First-principles data

Q: What does rev-vdW-DF2 give for the band of the bend of OH bonded to Hf and Si (one mode per cell) at the reacting site before the step O-H* + O-Hf(OH)3* → (O)2Hf(OH)2* + H2O (earlier: HfCl4 binds at O-H and loses Cl as HCl, then H2O replaces the grafted group's Cl with OH, releasing HCl (three times)) on amorphous SiO$_{2}$ surface carrying 4.1 × 10¹⁴ OH/cm² (1.5 nm² per periodic cell) (remark: not checked against measurements; one small patch, and a learned potential made the glass)?
A: The infrared intensity (per cell, field normal to the surface) is 72 km/mol.